regular Si-Si bond with added H near the interface of SiO<sub>2</sub> on Si<sub>0.75</sub>Ge<sub>0.25</sub>(001) strained to Si, 1.5 Å from interface 1 on the Si<sub>0.75</sub>Ge<sub>0.25</sub> side by r2SCAN (remark: one site in one model; the passivant doesn't stay bonded at the defect; the defect moves or rebonds away from this site; not checked against measurements) → H dissociation energy to an interstitial site 8.3 Å into Si<sub>0.75</sub>Ge<sub>0.25</sub>, E<sub>F</sub> at E<sub>V</sub> of Si<sub>0.75</sub>Ge<sub>0.25</sub> (positive if bound) 1.08 eV, binding energy of H (positive for bound) referenced to the H interstitial 8.3 Å deep in Si<sub>0.75</sub>Ge<sub>0.25</sub>, E<sub>F</sub> at midgap of Si<sub>0.75</sub>Ge<sub>0.25</sub> 1.29 eV, binding energy of H (positive for bound) referenced to the H interstitial 8.3 Å deep in Si<sub>0.75</sub>Ge<sub>0.25</sub>, E<sub>F</sub> at the conduction-band minimum of Si<sub>0.75</sub>Ge<sub>0.25</sub> 1.08 eV